Q: What does r2SCAN + transition-state theory with a kT/h prefactor give for a Si dangling bond (backed by three Si, a centre of the Pb family) near the interface of interface between SiO₂ and Si(001) in model 2 (1.2 Å into the Si from interface 2, total charge 0, reaction: Si-H + NH3 → Si-NH2 + H2) (remark: one path at one site in one model; the bonds that change differ from those named; not checked against measurements)?
A: The common logarithm of the forward rate coefficient in s⁻¹, with zero-point correction, at 125 °C is -9.7 and the common logarithm of the forward rate coefficient in s⁻¹, with zero-point correction, at 400 °C is -0.2.

Q: What does r2SCAN+rVV10 + transition-state theory with a kT/h prefactor give for a normal Si-O bond in the near-interface region of SiO₂ on Si-strained Si₀.₅Ge₀.₅(001) (0.8 Å into the amorphous SiO2 from interface 1, total charge 0, reaction: Si-O + HF → Si-F + H-O) (remark: one path at one site in one model; an end point may not be fully relaxed; not checked against measurements)?
A: The common logarithm of the forward rate coefficient in s⁻¹, with zero-point correction, at 125 °C is -7.8, the common logarithm of the forward rate coefficient in s⁻¹, with zero-point correction, at 400 °C is 0.9, the log10 of the backward rate constant in s⁻¹, including ZPE correction, at 125 °C is 8.9 and the log10 of the backward rate constant in s⁻¹, including ZPE correction, at 400 °C is 10.8.

Q: What does HISS + transition-state theory with a kT/h prefactor give for a Si dangling bond (backed by three C) near the interface of nitrided SiO2 on the polar faces of 4H-SiC (0.7 Å into the 4H-SiC from interface 1, the Si face, (0001), of 4H-SiC against nitrided SiO2, total charge 0, reaction: Si-H + NH3 → Si-NH2 + H2) (remark: one path at one site in one model; an end point may not be fully relaxed; the path dips below its start; not checked against measurements)?
A: The common logarithm of the forward rate coefficient in s⁻¹, with zero-point correction, at 125 °C is 5.9 and the common logarithm of the forward rate coefficient in s⁻¹, with zero-point correction, at 400 °C is 9.0.

Q: What does RPBE + transition-state theory with a kT/h prefactor give for a vacant O site near the interface of SiO₂ on both polar faces of Al₀.₂₅Ga₀.₇₅N (3.0 Å into the amorphous SiO2 from interface 1, the metal face, (0001), of Al0.25Ga0.75N against SiO2, total charge 0, reaction: Si-Si + H2 → Si-H + H-Si) (remark: one path at one site in one model; not checked against measurements)?
A: The common logarithm of the forward rate coefficient in s⁻¹, with zero-point correction, at 125 °C is 5.4, the common logarithm of the forward rate coefficient in s⁻¹, with zero-point correction, at 400 °C is 8.7, the log10 of the backward rate constant in s⁻¹, including ZPE correction, at 125 °C is -5.5 and the log10 of the backward rate constant in s⁻¹, including ZPE correction, at 400 °C is 2.3.

Q: What does r2SCAN+rVV10 + transition-state theory with a kT/h prefactor give for an O dangling bond (backed by one Al and one H) near the interface of amorphous Al2O3 on monolayer WSe2 (0.9 Å into the amorphous Al2O3 from interface 2, total charge 0, reaction: O-H → bare O + H on a nearby anion) (remark: one path at one site in one model; not checked against measurements)?
A: The common logarithm of the forward rate coefficient in s⁻¹, with zero-point correction, at 125 °C is 2.6 and the common logarithm of the forward rate coefficient in s⁻¹, with zero-point correction, at 400 °C is 7.0.

Task: estimate the r2SCAN + transition-state theory with a kT/h prefactor result for a vacant oxygen site near the boundary between amorphous SiO₂ and the (2̄01) face of β-phase Ga₂O₃ (5.1 Å into the amorphous SiO2 from interface 1, total charge 0, reaction: Si-Si + HF → Si-F + H-Si) (remark: one path at one site in one model; an end point may not be fully relaxed; not checked against measurements).
Answer: common logarithm of the forward rate coefficient in s⁻¹, with zero-point correction, at 125 °C -1.8, common logarithm of the forward rate coefficient in s⁻¹, with zero-point correction, at 400 °C 4.5, log10 of the backward rate constant in s⁻¹, including ZPE correction, at 125 °C -23.1 and log10 of the backward rate constant in s⁻¹, including ZPE correction, at 400 °C -8.2

Q: What does r2SCAN + transition-state theory with a kT/h prefactor give for an O vacancy near the interface of amorphous Al2O3 on amorphous SiO2 (0.5 Å into the amorphous SiO2 from interface 1, total charge 0, reaction: the O vacancy + H2 → 2 H on its cations) (remark: one path at one site in one model; not checked against measurements)?
A: The common logarithm of the forward rate coefficient in s⁻¹, with zero-point correction, at 125 °C is -18.0, the common logarithm of the forward rate coefficient in s⁻¹, with zero-point correction, at 400 °C is -5.2, the log10 of the backward rate constant in s⁻¹, including ZPE correction, at 125 °C is -20.5 and the log10 of the backward rate constant in s⁻¹, including ZPE correction, at 400 °C is -6.6.

Task: estimate the LC-ωPBE + transition-state theory with a kT/h prefactor result for a Ge dangling bond (backed by two Ge and one Si) near the interface of SiO2 on relaxed Si0.25Ge0.75(001) (0.5 Å into the Si0.25Ge0.75 from interface 2, total charge 0, reaction: Ge• + HF → Ge-F + H) (remark: one path at one site in one model; a route with other bond changes is lower; not checked against measurements).
Answer: common logarithm of the forward rate coefficient in s⁻¹, with zero-point correction, at 125 °C -10.8, common logarithm of the forward rate coefficient in s⁻¹, with zero-point correction, at 400 °C -0.9, log10 of the backward rate constant in s⁻¹, including ZPE correction, at 125 °C 2.5 and log10 of the backward rate constant in s⁻¹, including ZPE correction, at 400 °C 7.0

Task: estimate the r2SCAN+rVV10 + transition-state theory with a kT/h prefactor result for an intact Si–N bond near the interface between Si₃N₄ and Si(001) (1.8 Å into the amorphous Si3N4 from interface 1, total charge 0, reaction: among the atoms of Si-N + H2, a step that breaks H-H and forms Si-H, Si-H and N-H) (remark: one path at one site in one model; a more direct path may be much lower; not checked against measurements).
Answer: common logarithm of the forward rate coefficient in s⁻¹, with zero-point correction, at 125 °C -7.8, common logarithm of the forward rate coefficient in s⁻¹, with zero-point correction, at 400 °C 0.9, log10 of the backward rate constant in s⁻¹, including ZPE correction, at 125 °C 8.9 and log10 of the backward rate constant in s⁻¹, including ZPE correction, at 400 °C 10.8

Q: What does HISS + transition-state theory with a kT/h prefactor give for an N dangling bond with two Si neighbours close to the nitrided-SiO₂/Si₀.₇₅Ge₀.₂₅(110) interface, Si₀.₇₅Ge₀.₂₅ being strained to Si (0.3 Å into the amorphous SiO2 from interface 2, total charge 0, reaction: N-H → bare N + H on a nearby anion) (remark: one path at one site in one model; not checked against measurements)?
A: The common logarithm of the forward rate coefficient in s⁻¹, with zero-point correction, at 125 °C is -17.5 and the common logarithm of the forward rate coefficient in s⁻¹, with zero-point correction, at 400 °C is -4.8.

Q: What does r2SCAN + transition-state theory with a kT/h prefactor give for near-interface Ge dangling bond (back bonds: 2 Ge, 1 O) in GeO₂ on Ge(001) (0.9 Å into the Ge from interface 1, total charge 0, reaction: among the atoms of Ge-Cl + H2O, a step that breaks Ge-Cl and O-H and forms Ge-O, Ge-Cl, Ge-O and O-H) (remark: one path at one site in one model; a more direct path may be much lower; may include a change elsewhere in the stack; more than one step, with one saddle converged; not checked against measurements)?
A: The common logarithm of the forward rate coefficient in s⁻¹, with zero-point correction, at 125 °C is 5.7, the common logarithm of the forward rate coefficient in s⁻¹, with zero-point correction, at 400 °C is 8.9, the log10 of the backward rate constant in s⁻¹, including ZPE correction, at 125 °C is 2.8 and the log10 of the backward rate constant in s⁻¹, including ZPE correction, at 400 °C is 7.1.

Q: What does HISS + transition-state theory with a kT/h prefactor give for a regular Ge-O bond near the interface of HfO2 on Ge(001) (0.0 Å into the Ge from interface 1, the upper (001) face of Ge against HfO2, total charge 0, reaction: Ge-O + H2 → Ge-H + H-O) (remark: one path at one site in one model; the bonds that change differ from those named; an end point may not be fully relaxed; the path dips below its start; not checked against measurements)?
A: The common logarithm of the forward rate coefficient in s⁻¹, with zero-point correction, at 125 °C is -10.3 and the common logarithm of the forward rate coefficient in s⁻¹, with zero-point correction, at 400 °C is -0.6.

Task: estimate the HISS + transition-state theory with a kT/h prefactor result for a threefold-coordinated N with a dangling bond (bonded to three Al) near the Al₂O₃/Al₀.₂₅Ga₀.₇₅N(0001) interface (1.1 Å into the Al0.25Ga0.75N from interface 2, the N face, (000-1), of Al0.25Ga0.75N against Al2O3, total charge 0, reaction: N-H → bare N + H on a nearby anion) (remark: one path at one site in one model; not checked against measurements).
Answer: common logarithm of the forward rate coefficient in s⁻¹, with zero-point correction, at 125 °C -7.8, common logarithm of the forward rate coefficient in s⁻¹, with zero-point correction, at 400 °C 0.9, log10 of the backward rate constant in s⁻¹, including ZPE correction, at 125 °C 8.5 and log10 of the backward rate constant in s⁻¹, including ZPE correction, at 400 °C 10.5

Task: estimate the r2SCAN + transition-state theory with a kT/h prefactor result for a Si dangling bond (backed by two N and one O) near the interface of SiO2 on Si3N4 (0.7 Å into the amorphous Si3N4 from interface 2, total charge +1, reaction: Si-H → bare Si + H on a nearby anion) (remark: one path at one site in one model; the reactants have a lower arrangement; not checked against measurements).
Answer: common logarithm of the forward rate coefficient in s⁻¹, with zero-point correction, at 125 °C -7.8 and common logarithm of the forward rate coefficient in s⁻¹, with zero-point correction, at 400 °C 0.9

Q: What does RPBE + transition-state theory with a kT/h prefactor give for a dangling bond on an N atom bonded to two Si and one Ga, near Si₃N₄/polar-Al₀.₂₅Ga₀.₇₅N interfaces (1.5 Å into the amorphous Si3N4 from interface 1, the metal face, (0001), of Al0.25Ga0.75N against Si3N4, total charge 0, reaction: N-H + H′2 → N-H′ + HH′) (remark: one path at one site in one model; not checked against measurements)?
A: The common logarithm of the forward rate coefficient in s⁻¹, with zero-point correction, at 125 °C is -4.1, the common logarithm of the forward rate coefficient in s⁻¹, with zero-point correction, at 400 °C is 3.1, the log10 of the backward rate constant in s⁻¹, including ZPE correction, at 125 °C is -4.1 and the log10 of the backward rate constant in s⁻¹, including ZPE correction, at 400 °C is 3.1.

Task: estimate the HSE06 + transition-state theory with a kT/h prefactor result for a regular Si-Ge bond near the interface of SiO2 on Ge(001) (0.2 Å into the amorphous SiO2 from interface 2, total charge +1, reaction: Si-H-Ge → Si-Ge + H on a nearby anion) (remark: one path at one site in one model; an end point may not be fully relaxed; more than one step, with one saddle converged; not checked against measurements).
Answer: common logarithm of the forward rate coefficient in s⁻¹, with zero-point correction, at 125 °C -0.9 and common logarithm of the forward rate coefficient in s⁻¹, with zero-point correction, at 400 °C 5.0